Relaxed structures from a DFT study of an ordered monolayer of the aminosilane C16H37NSi (O-H* + R-SiMe2(NMe2) → O-SiMe2R* + HNMe2, R = dodecyl) on α-quartz SiO2(10-10) with 7.6 vicinal silanols per nm²; 2.55 molecules per nm², 2 per cell

They can include metastable forms, forms that only their symmetry keeps from distorting, and reference structures, such as a clean host or a free molecule. Many lattices were held, and may come from another functional. Learned potentials proposed many of the starting structures, and made any amorphous part.

A slab (28 C, 72 H, 42 O and 20 Si atoms), relaxed in rev-vdW-DF2 with the first 30 atoms held:
162
Lattice="-5.9227 9.4128 0 -6.8601 -2.3532 0 0 0 48" pbc="T T F"
O -4.59 -0.913 1
O -8.851 1.44 1
O -6.252 6.147 1
H -5.534 -0.726 1.058
H -1.615 0.821 1.15
H -5.876 3.174 1.15
H -2.935 3.98 1.058
H -10.137 5.527 1.15
H -7.196 6.333 1.058
O -0.967 1.363 1.607
O -5.228 3.716 1.607
O -9.489 6.069 1.607
Si -8.277 0.477 2.166
Si -5.678 5.183 2.166
Si -9.939 7.536 2.166
O -6.882 1.069 2.729
O -4.283 5.776 2.729
O -8.544 8.129 2.729
O -2.525 2.757 3.334
O -6.786 5.111 3.334
O -11.047 7.464 3.334
O -4.532 1.14 3.897
O -8.793 3.493 3.897
O -6.193 8.199 3.897
Si -6.116 1.331 4.123
Si -10.377 3.684 4.123
Si -7.778 8.39 4.123
Si -3.119 1.723 4.425
Si -7.38 4.076 4.425
Si -11.641 6.429 4.425
O -2.099 0.49 4.664
O -6.357 2.843 4.667
O -10.616 5.197 4.658
O -6.685 0.279 5.227
O -4.082 5.001 5.249
O -8.321 7.336 5.237
O -3.327 2.516 5.835
O -7.593 4.844 5.841
O -11.852 7.195 5.837
Si -6.152 -0.709 6.407
Si -3.583 4.008 6.433
Si -7.843 6.345 6.43
O -4.719 -0.15 6.942
O -9.04 2.222 7.057
O -6.451 6.855 7.093
O -9.04 6.289 7.534
O -7.269 -0.76 7.579
O -4.738 3.947 7.596
O -2.35 -0.14 8.111
O -10.936 4.536 8.234
O -6.686 2.244 8.348
Si -3.939 0.109 8.352
Si -8.28 2.528 8.461
Si -5.671 7.152 8.493
Si -0.966 0.527 8.689
Si -5.222 2.859 8.712
Si -9.551 5.267 8.687
O -4.128 1.676 8.782
O -8.451 4.083 8.917
O -5.841 8.716 8.908
O -4.575 -0.73 9.586
O -8.871 1.548 9.655
O -6.226 6.265 9.747
H -10.278 7.722 9.675
H -2.956 3.995 9.89
H -5.914 5.342 9.884
H -1.451 2.223 10.049
O -9.754 6.14 10.041
O -1.166 1.28 10.113
O -5.208 3.61 10.186
H -6.256 0.732 11.197
H -3.396 1.251 11.385
H -6.068 -2.029 11.745
H -7.499 1.915 11.706
H -8.409 4.076 11.699
Si -9.886 6.053 11.725
H -5.476 7.995 11.734
Si -5.19 2.914 11.765
H -10.108 3.57 11.838
H -8.658 8.205 11.784
C -6.474 1.563 11.891
H -2.658 2.758 11.976
C -3.534 2.1 12.071
C -9.369 4.312 12.183
C -11.666 6.412 12.151
H -7.7 6.887 12.461
C -8.715 7.327 12.454
H -5.102 5.254 12.691
H -6.439 1.147 12.915
C -5.569 4.298 12.988
H -6.658 4.476 12.963
H -3.531 1.697 13.1
H -11.803 6.435 13.245
H -9.248 4.182 13.271
H -3.059 3.971 13.738
H -4.129 -1.02 13.782
C -9.136 7.777 13.867
H -1.758 -0.03 13.996
H -6.383 7.25 14.205
C -5.119 3.908 14.416
H -9.423 6.9 14.484
H -5.332 2.836 14.603
C -8.059 8.559 14.632
C -3.629 4.181 14.658
H -3.491 5.26 14.851
H -7.88 0.876 14.966
C -6.888 7.686 15.086
H -5.72 4.457 15.165
H -10.978 4.999 15.266
H -12.412 7.012 15.415
H -2.593 -0.378 15.522
H -3.212 2.303 15.656
H -7.278 6.828 15.668
C -3.005 3.382 15.8
C -8.354 1.243 15.899
H -8.138 2.329 15.944
C -5.857 8.434 15.933
C -11.479 5.235 16.226
H -5.742 0.228 16.257
H -8.724 4.906 16.351
H -4.934 6.613 16.647
H -3.486 3.656 16.759
H -10.2 6.891 16.789
H -6.324 8.758 16.883
H -7.968 -0.523 17.091
C -7.71 0.553 17.101
C -6.19 0.714 17.148
H -5.935 1.789 17.068
C -10.469 5.886 17.17
C -9.201 5.049 17.343
H -6.432 4.722 17.451
H -3.587 -0.217 17.584
H -9.475 4.036 17.695
H -8.149 0.965 18.032
H -7.928 6.684 17.966
H -10.941 6.05 18.159
H -3.787 1.386 18.301
C -8.186 5.661 18.306
C -5.55 0.142 18.414
C -4.032 0.317 18.447
C -6.905 4.838 18.447
H -5.803 -0.932 18.504
H -4.094 4.552 18.581
H -7.161 3.814 18.783
H -7.345 8.881 18.882
H -5.646 6.477 19.083
H -5.996 0.635 19.3
H -8.654 5.783 19.302
C -5.894 5.452 19.418
C -4.613 4.63 19.55
H -1.626 1.085 19.56
C -3.372 -0.175 19.736
C -1.855 0.018 19.739
H -4.832 3.604 19.891
H -9.53 8.166 19.887
H -3.911 5.081 20.268
H -6.369 5.564 20.41
H -3.811 0.359 20.6
C -7.106 8.973 21.031
H -6.013 9.106 20.988
H -7.304 7.906 21.225
H -1.556 0.133 21.895

A slab (12 H, 42 O and 18 Si atoms), relaxed in rev-vdW-DF2 with the first 30 atoms held:
72
Lattice="-5.9227 9.4128 0 -6.8601 -2.3532 0 0 0 48" pbc="T T F"
O -4.59 -0.913 1
O -8.851 1.44 1
O -6.252 6.147 1
H -5.534 -0.726 1.058
H -1.615 0.821 1.15
H -5.876 3.174 1.15
H -2.935 3.98 1.058
H -10.137 5.527 1.15
H -7.196 6.333 1.058
O -0.967 1.363 1.607
O -5.228 3.716 1.607
O -9.489 6.069 1.607
Si -8.277 0.477 2.166
Si -5.678 5.183 2.166
Si -9.939 7.536 2.166
O -6.882 1.069 2.729
O -4.283 5.776 2.729
O -8.544 8.129 2.729
O -2.525 2.757 3.334
O -6.786 5.111 3.334
O -11.047 7.464 3.334
O -4.532 1.14 3.897
O -8.793 3.493 3.897
O -6.193 8.199 3.897
Si -6.116 1.331 4.123
Si -10.377 3.684 4.123
Si -7.778 8.39 4.123
Si -3.119 1.723 4.425
Si -7.38 4.076 4.425
Si -11.641 6.429 4.425
O -2.097 0.49 4.662
O -6.359 2.843 4.663
O -10.62 5.196 4.662
O -6.681 0.288 5.237
O -4.083 4.994 5.237
O -8.347 7.349 5.237
O -3.324 2.502 5.836
O -7.585 4.857 5.835
O -11.842 7.21 5.836
Si -6.277 -0.731 6.435
Si -3.678 3.974 6.435
Si -7.943 6.328 6.434
O -4.956 -0.157 7.207
O -9.216 2.192 7.205
O -6.622 6.901 7.206
O -7.559 -0.863 7.427
O -4.959 3.847 7.43
O -9.224 6.197 7.428
O -2.597 -0.09 8.486
O -6.857 2.264 8.485
O -11.122 4.613 8.484
Si -4.193 0.19 8.602
Si -8.454 2.541 8.6
Si -5.858 7.247 8.6
Si -1.141 0.618 8.738
Si -5.403 2.973 8.739
Si -9.668 5.324 8.737
O -4.339 1.765 8.962
O -8.605 4.115 8.962
O -6.001 8.822 8.962
O -4.772 -0.751 9.826
O -9.031 1.598 9.824
O -6.437 6.306 9.825
H -5.724 -0.692 10.076
H -8.306 0.067 10.094
O -0.983 1.538 10.073
O -5.248 3.892 10.076
H -3.122 4.011 10.077
H -5.71 4.774 10.096
O -9.513 6.245 10.072
H -7.388 6.365 10.077
H -9.974 7.127 10.092

A slab (28 C, 72 H, 42 O and 20 Si atoms), relaxed in rev-vdW-DF2 with the first 30 atoms held:
162
Lattice="12.7828 -7.0596 0 2.5992 4.7064 0 0 0 48" pbc="T T F"
O 10.792 -3.266 1
O 6.531 -0.913 1
O 2.27 1.44 1
H 9.848 -3.079 1.058
H 13.767 -1.532 1.15
H 5.587 -0.726 1.058
H 9.506 0.821 1.15
H 1.326 1.627 1.058
H 5.245 3.174 1.15
O 11.816 -5.697 1.607
O 7.555 -3.343 1.607
O 3.294 -0.99 1.607
Si 11.366 -4.23 2.166
Si 7.105 -1.877 2.166
Si 2.844 0.477 2.166
O 12.761 -3.637 2.729
O 8.5 -1.284 2.729
O 4.239 1.069 2.729
O 10.258 -4.302 3.334
O 5.997 -1.949 3.334
O 1.736 0.404 3.334
O 10.85 -1.213 3.897
O 6.589 1.14 3.897
O 2.328 3.493 3.897
Si 13.527 -3.376 4.123
Si 9.266 -1.023 4.123
Si 5.005 1.331 4.123
Si 9.664 -5.337 4.425
Si 5.403 -2.984 4.425
Si 1.142 -0.631 4.425
O 13.281 -1.865 4.667
O 9.026 0.494 4.657
O 4.763 2.842 4.666
O 12.97 -4.43 5.218
O 4.408 0.284 5.222
O 8.745 -2.05 5.279
O 9.457 -4.554 5.837
O 5.145 -2.218 5.832
O 0.955 0.147 5.838
Si 13.435 -5.421 6.414
Si 4.84 -0.73 6.414
Si 9.124 -3.09 6.475
O 6.224 -0.185 7.073
O 2.011 2.21 7.117
O 10.44 -2.591 7.304
O 12.171 -5.486 7.432
O 7.831 -3.211 7.459
O 3.637 -0.793 7.514
O 8.568 -0.233 8.34
O 12.855 -2.396 8.389
Si 6.991 0.126 8.465
O 4.332 2.258 8.492
Si 2.726 2.549 8.546
Si 11.259 -2.161 8.639
Si 11.716 -6.434 8.674
Si 9.953 0.571 8.721
Si 5.802 2.925 8.739
O 6.883 1.707 8.805
O 2.611 4.142 8.866
O 11.078 -0.58 8.985
O 6.349 -0.762 9.705
O 2.078 1.683 9.762
O 10.774 -3.039 9.932
H 5.385 -0.679 9.903
O 11.831 -5.541 10.042
H 11.421 -4.636 9.973
H 6.863 -2.342 9.998
H 1.115 1.723 9.955
O 7.211 -3.27 10.085
O 3.4 -0.971 10.141
H 3.912 1.602 11.12
H 9.25 -4.883 11.295
H 5.54 0.917 11.421
H 8.54 -1.623 11.486
Si 10.595 -2.871 11.628
H 0.999 -0.025 11.647
Si 3.016 -1.363 11.749
H 9.833 -0.451 11.734
H 13.066 -2.329 11.753
C 4.809 1.671 11.751
C 9.467 -1.434 12.06
C 9.728 -4.424 12.169
H 12.679 -3.997 12.248
C 12.347 -2.947 12.309
H 5.2 -2.396 12.254
C 1.803 -0.093 12.406
H 2.262 0.909 12.438
H 10.439 -5.142 12.591
C 4.611 -1.579 12.707
H 5.248 -0.69 12.766
H 4.515 1.42 12.783
H 8.947 -4.23 12.918
H 7.464 -0.108 13.042
H 12.372 -6.09 13.312
H 12.382 -2.651 13.371
C 9.108 -1.406 13.56
H 4.367 -1.89 13.737
H 3.192 3.342 13.7
H 8.64 -2.367 13.841
C 1.161 -0.416 13.766
C 8.127 -0.277 13.912
H 8.678 0.672 14.058
C 12.994 -6.351 14.189
H 10.019 -1.321 14.186
H 13.588 -5.443 14.417
H 1.933 -0.571 14.547
H 5.747 0.811 14.464
H 10.672 -5.154 14.706
H 6.721 -1.534 14.949
H 14.068 -2.863 15.111
C 7.254 -0.58 15.132
C 14.664 -1.961 15.359
C 6.224 0.516 15.417
H 3.634 1.474 15.629
C 11.119 -5.5 15.656
H 8.645 -4.314 15.847
H 6.738 1.424 15.789
H 11.707 -4.642 16.037
H 4.632 -0.81 16.025
H 7.885 -0.752 16.026
H 12.007 -1.978 16.243
H 12.65 -6.927 16.262
C 5.127 0.108 16.4
C 12.584 -1.113 16.63
C 4.073 1.197 16.609
C 9.038 -4.636 16.834
H 1.466 2.201 16.849
H 6.508 -3.479 16.907
H 4.567 2.114 16.989
H 9.61 -3.772 17.227
H 2.424 -0.091 17.175
H 9.909 -1.106 17.393
H 5.577 -0.166 17.372
H 12.999 -1.435 17.604
C 2.951 0.8 17.57
C 10.463 -0.222 17.768
C 1.944 1.926 17.81
C 6.901 -3.748 17.908
H 6.971 2.121 17.973
H 12.2 -4.028 18.13
H 2.489 2.831 18.147
H 7.463 -2.859 18.259
H 13.078 -6.363 18.498
H 7.774 -0.2 18.515
H 3.39 0.491 18.539
C 13.645 -5.473 18.836
H 10.848 -0.505 18.767
C 8.331 0.694 18.857
C 7.367 1.876 18.975
C 12.671 -4.319 19.086
H 5.33 -1.937 19.304
H 13.243 -3.434 19.424
H 5.629 0.73 19.635
H 10.992 -5.52 19.797
H 1.342 1.299 19.792
H 8.725 0.442 19.861
C 6.207 1.62 19.937
H 5.511 2.475 19.968
C 11.589 -4.648 20.113
H 10.896 -3.803 20.255
H 6.572 1.446 20.962
H 12.031 -4.888 21.094

A slab (28 C, 72 H, 42 O and 20 Si atoms), relaxed in rev-vdW-DF2 with the first 30 atoms held:
162
Lattice="-5.9227 9.4128 0 -6.8601 -2.3532 0 0 0 48" pbc="T T F"
O -4.59 -0.913 1
O -8.851 1.44 1
O -6.252 6.147 1
H -5.534 -0.726 1.058
H -1.615 0.821 1.15
H -5.876 3.174 1.15
H -2.935 3.98 1.058
H -10.137 5.527 1.15
H -7.196 6.333 1.058
O -0.967 1.363 1.607
O -5.228 3.716 1.607
O -9.489 6.069 1.607
Si -8.277 0.477 2.166
Si -5.678 5.183 2.166
Si -9.939 7.536 2.166
O -6.882 1.069 2.729
O -4.283 5.776 2.729
O -8.544 8.129 2.729
O -2.525 2.757 3.334
O -6.786 5.111 3.334
O -11.047 7.464 3.334
O -4.532 1.14 3.897
O -8.793 3.493 3.897
O -6.193 8.199 3.897
Si -6.116 1.331 4.123
Si -10.377 3.684 4.123
Si -7.778 8.39 4.123
Si -3.119 1.723 4.425
Si -7.38 4.076 4.425
Si -11.641 6.429 4.425
O -2.099 0.49 4.664
O -6.357 2.844 4.666
O -10.619 5.196 4.66
O -6.687 0.283 5.232
O -8.343 7.333 5.219
O -4.067 4.998 5.255
O -3.321 2.51 5.837
O -7.597 4.844 5.841
O -11.848 7.202 5.837
Si -6.16 -0.705 6.417
Si -3.561 4.003 6.435
Si -7.864 6.347 6.415
O -4.737 -0.128 6.964
O -9.009 2.197 7.057
O -6.48 6.882 7.07
O -9.064 6.292 7.511
O -7.283 -0.767 7.587
O -4.706 3.941 7.604
O -2.368 -0.148 8.141
O -10.961 4.52 8.167
Si -3.956 0.11 8.38
O -6.66 2.27 8.366
Si -8.258 2.529 8.458
Si -5.686 7.157 8.464
Si -9.585 5.252 8.642
Si -0.981 0.526 8.705
Si -5.193 2.874 8.737
O -4.122 1.672 8.841
O -8.47 4.087 8.888
O -5.85 8.714 8.91
O -4.615 -0.746 9.591
O -8.818 1.558 9.674
O -6.234 6.257 9.711
H -10.353 7.697 9.653
H -5.899 5.34 9.844
H -2.897 4.003 9.933
O -9.841 6.103 9.996
O -1.186 1.275 10.134
H -1.411 2.234 10.068
O -5.173 3.671 10.182
H -5.699 0.733 11.356
H -8.654 3.827 11.448
H -7.198 1.673 11.59
H -7.721 7.208 11.642
Si -9.859 5.999 11.682
H -2.97 1.979 11.846
Si -5.185 3.137 11.822
H -10.376 3.612 11.832
H -9.126 8.255 11.779
H -5.982 -2.012 11.857
C -6.16 1.548 11.939
H -5.452 8.022 11.859
C -9.477 4.207 12.069
C -11.589 6.413 12.233
C -8.665 7.339 12.203
H -2.767 3.701 12.293
H -5.751 5.5 12.33
C -3.427 2.825 12.385
H -7.1 4.412 12.541
C -6.03 4.524 12.768
H -1.367 -0.098 13.012
H -6.202 1.226 12.995
H -9.239 4.031 13.129
H -11.647 6.425 13.334
H -3.457 2.554 13.456
C -8.363 7.572 13.692
C -1.902 -0.418 13.923
H -2.753 0.281 14.027
H -4.657 6.351 14.049
H -7.617 6.833 14.035
H -6.782 -0.989 14.137
C -5.83 4.578 14.303
H -9.263 7.407 14.317
H -3.692 4.918 14.407
H -5.724 3.563 14.735
C -4.627 5.443 14.68
H -6.736 5.005 14.773
H -6.079 8.385 15.034
C -7.168 -1.226 15.147
C -0.952 -0.26 15.109
H -4.969 0.473 15.1
H -7.944 -0.463 15.355
H -10.122 5.185 15.543
H -11.187 7.557 15.96
H -1.474 -0.464 16.063
C -5.381 0.301 16.115
H -3.294 2.106 16.073
C -4.537 5.903 16.134
C -6.032 -1.081 16.158
H -9.247 3.785 16.17
H -6.161 1.074 16.262
C -10.147 4.41 16.338
H -5.44 6.489 16.392
H -4.521 5.037 16.822
H -8.671 6.598 16.916
H -3.476 -0.245 16.984
H -8.444 1.361 16.974
C -4.273 0.505 17.147
C -3.677 1.911 17.095
H -6.407 -1.283 17.18
H -4.484 2.651 17.262
C -10.031 5.112 17.69
H -7.873 5.236 17.708
H -10.903 5.778 17.833
C -8.738 5.924 17.793
C -8.807 1.199 18.007
H -1.759 1.395 17.956
C -2.554 2.151 18.105
H -4.671 0.312 18.162
H -2.741 4.303 18.17
H -7.151 8.106 18.19
H -10.073 4.369 18.51
H -6.865 0.696 18.866
H -7.224 2.44 18.871
C -7.668 1.439 18.997
H -2.942 1.988 19.13
C -8.593 6.759 19.066
H -6.43 6.77 19.09
H -9.425 7.487 19.124
C -7.258 7.505 19.114
H -6.595 -2.036 19.362
H -8.025 1.359 20.038
H -8.69 6.108 19.956
H -1.987 -0.251 20.344
H -11.781 6.079 20.302
C -12.606 6.815 20.311
C -7.083 8.425 20.322
H -7.171 7.837 21.256
H -5.55 -1.094 21.423
C -6.505 -1.639 21.487
H -7.315 -0.892 21.514
H -6.517 -2.181 22.446

A slab (12 H, 42 O and 18 Si atoms), relaxed in rev-vdW-DF2 with the first 30 atoms held:
72
Lattice="-5.9227 9.4128 0 -6.8601 -2.3532 0 0 0 48" pbc="T T F"
O -4.59 -0.913 1
O -8.851 1.44 1
O -6.252 6.147 1
H -5.534 -0.726 1.058
H -1.615 0.821 1.15
H -5.876 3.174 1.15
H -2.935 3.98 1.058
H -10.137 5.527 1.15
H -7.196 6.333 1.058
O -0.967 1.363 1.607
O -5.228 3.716 1.607
O -9.489 6.069 1.607
Si -8.277 0.477 2.166
Si -5.678 5.183 2.166
Si -9.939 7.536 2.166
O -6.882 1.069 2.729
O -4.283 5.776 2.729
O -8.544 8.129 2.729
O -2.525 2.757 3.334
O -6.786 5.111 3.334
O -11.047 7.464 3.334
O -4.532 1.14 3.897
O -8.793 3.493 3.897
O -6.193 8.199 3.897
Si -6.116 1.331 4.123
Si -10.377 3.684 4.123
Si -7.778 8.39 4.123
Si -3.119 1.723 4.425
Si -7.38 4.076 4.425
Si -11.641 6.429 4.425
O -2.097 0.491 4.66
O -6.358 2.844 4.668
O -10.619 5.195 4.661
O -6.671 0.285 5.239
O -4.069 4.995 5.245
O -8.345 7.337 5.23
O -3.321 2.507 5.836
O -7.606 4.848 5.841
O -11.848 7.201 5.837
Si -6.146 -0.706 6.423
Si -3.598 3.993 6.427
Si -7.841 6.355 6.422
O -4.718 -0.156 6.978
O -6.433 6.898 7.022
O -9.086 2.181 7.125
O -4.81 3.918 7.524
O -7.272 -0.744 7.589
O -8.985 6.303 7.586
O -2.343 -0.119 8.127
O -10.938 4.543 8.187
Si -3.932 0.106 8.389
O -6.718 2.202 8.372
Si -5.675 7.182 8.436
Si -8.31 2.495 8.515
Si -0.96 0.548 8.71
Si -5.254 2.841 8.655
Si -9.556 5.249 8.679
O -4.148 1.683 8.796
O -8.469 4.063 8.926
O -5.818 8.739 8.881
O -4.543 -0.735 9.626
O -6.254 6.299 9.671
O -8.852 1.548 9.753
H -5.955 5.372 9.811
H -10.162 7.758 9.814
H -2.935 3.962 10.006
O -1.161 1.272 10.144
H -1.422 2.221 10.119
O -5.218 3.747 10.057
O -9.788 6.09 10.081
H -10.532 5.82 10.649
H -5.499 3.303 10.877
